amorphous indium gallium zinc oxide with an atomic ratio of In:Ga:Zn = 2:3:1, Ga atom (bonded to 4 O; 3.21 Å from the defect) at interstitial H (charge -1; as a hydroxyl; nearest metals Ga at 2.5 Å, Ga at 2.7 Å, In at 2.8 Å, In at 3.0 Å and Ga at 3.2 Å) by r2SCAN (remark: such values missed their lab check; a learned potential made the glass; it may ionize in a larger cell; metals trap two of the electrons, and in HSE06 such forms are almost never as stable as charge +1; the sign means little, as η is near 1) → ⁷¹Ga quadrupolar coupling constant C_Q -16.9 MHz, asymmetry parameter of the nuclear quadrupole interaction 0.99
RuAl (CsCl structure) Σ3 (111)[1-10] STGB containing P substituted for Al, solute coverage of 1.62 nm⁻² by RPBE (remark: not checked against measurements) → ΔE_seg, most stable site, referenced to the like site in bulk RuAl (negative for binding) -0.13 eV
zinc-blende SiGe [F-43m], vacancy of Ge next to a vacancy of Si, an ordered alloy, charge -3, spin 1/2, about C1 symmetry, nucleus: Si with 3 Ge at 2.48 to 2.60 Å and 1 Si at 2.80 Å, 4.29 Å from the atom with the most spin by HSE06 (remark: sensitive to the k-mesh) → N↑ − N↓ in the atom's Voronoi cell -0.011 electrons, s contribution to the site's PAW-sphere spin magnetisation -0.006 electrons, site-projected net spin of p character (PAW sphere) -0.003 electrons, d-orbital spin population in the atom's PAW sphere 0.001 electrons
Si-Si bond oxidation step in aqueous H2O2 for Si(OH)F-Si on a (100)-like edge of a ten-atom cage cluster cut from bulk Si and terminated with H, stepwise oxidation mechanism, 3 additional explicit waters, etchant concentration 1 mol/L by LC-ωPBE-D3(BJ)/SMD//B3LYP-D4 (remark: this method missed its lab check; the change with temperature is unreliable) → log10(k_Eyring/s⁻¹) per bond at 80 °C with 1 mol/L etchant -1.9
bixbyite In2O3 [Ia-3], N on O's site next to Si on In's site, charge 0, on the In site with 6 O at 2.13 to 2.23 Å, atom: Si with 3 O at 1.71 to 1.72 Å and 1 N at 1.72 Å, part of the defect by PBEsol ΔSCF on r2SCAN geometries (remark: such values missed their lab check; the frozen core may make Si's shifts 10 to 20% too large) → Si 2p core-level shift with respect to Si_In in the +1 charge state -1.22 eV
clean Si(100)-p(2×2) with buckled dimers, recoil ejection of Si from the surface, kick 50° from the outward normal at a random open azimuth to the Si atom, which has 3 Si-Si bonds to the surface and is outermost, 1.18 nm² cell at 0 K, one trajectory after a recoil of 14.27 eV by r2SCAN molecular dynamics → force on silicon directed back towards the surface at 8.31 fs 1.24 eV/Å, force on silicon directed back towards the surface at 17.1 fs 2.16 eV/Å, force on silicon directed back towards the surface at 26.47 fs 2.29 eV/Å, force on silicon directed back towards the surface at 37.39 fs 1.88 eV/Å, force on silicon directed back towards the surface at 50.84 fs 1.73 eV/Å, force on silicon directed back towards the surface at 69.37 fs 1.62 eV/Å
p(2×2)-O/Ir(111) (0.25 ML, fcc hollow), intact adsorbed O3, areal coverage of 0.98 per square nanometer by r2SCAN on r2SCAN+rVV10 geometries (remark: at best metastable, as a reacted form is lower) → WF after adsorption 5.93 eV
dissociation of adsorbed SiBr3Cl into SiBr2Cl* and Br* on Si-terminated NbSi2(10-12) by optB88-vdW//rev-vdW-DF2 (remark: the same calculation in rev-vdW-DF2 missed its lab check) → forward activation barrier from the adsorbed reactant 0.32 eV, transition-state energy relative to the gas-phase reactant -0.30 eV
W (110), bare, bis(diethylamino)silane adsorbed, lateral cell area 1.13 nm², under 10 Pa of gas by transition-state theory on optB88-vdW//r2SCAN+rVV10 (remark: not checked against measurements; crowded by its periodic images) → log10 of the equilibrium fractional coverage of the molecular (non-dissociated) precursor state at 250 °C, ignoring its reactions 0.0
non-crystalline HfO2 with 6.7 surface OH groups per square nanometer, reaction O-H* + Hf(MeCp)2Me(OMe) → O-Hf(MeCp)2Me* + MeOH (Hf(MeCp)2Me(OMe) = methoxo(methyl)bis(methylcyclopentadienyl)hafnium) at a full inhibitor layer of trimethoxy(propyl)silane (bound by Si(nPr)(OMe)3 + H* → SiC5H13O2* + CH4O; 2.5 per nm²), less one molecule per cell,, simulation cell cross-section 1.19 nm² by r2SCAN+rVV10 (remark: not checked against measurements; one patch of a glass that a learned potential made; the separated products may be too high) → ΔEr for non-interacting reactants going to non-interacting products 1.07 eV
a-In-Zn-O (cation ratio In:Zn = 1:1), O atom (bonded to 1 In and 2 Zn; 2.88 Å from the defect) at interstitial H (charge +1; as a hydroxyl; nearest metals Zn at 2.5 Å, Zn at 2.5 Å, In at 2.8 Å, In at 2.9 Å and In at 3.1 Å) by r2SCAN (remark: not checked against measurements; a learned potential made the glass; without the cell's charged background, about 0.2 eV higher per unit of positive charge; with the core hole its sign may differ) → O 1s XPS binding energy shift (initial-state approximation) referenced to the mean of all O sites in the defect-free film -0.15 eV, initial-state ΔBE(O 1s) vs. the same atom without the defect 0.03 eV
amorphous indium gallium zinc oxide with an atomic ratio of In:Ga:Zn = 1:2:1, Ga atom (with a share of the trapped electrons; neighbours O at 1.88, 2.01 and 2.04 Å; nearest metal Ga at 2.52 Å; 1.55 Å from the defect) at an O vacancy (charge 0; the missing O was bonded to 3 Ga; nearest metals Ga at 1.5 Å, Ga at 1.7 Å, Ga at 2.6 Å, Ga at 3.4 Å and Zn at 3.4 Å) by r2SCAN ΔSCF (remark: not checked against measurements; a learned potential made the glass) → Ga 2p BE shift vs. mean Ga BE of the defect-free film 0.02 eV